formula	symmetry	theory	E_form [eV per atom]
Ca2 Ge1 Mn1 O6	No. 14	r2SCAN+U	-2.55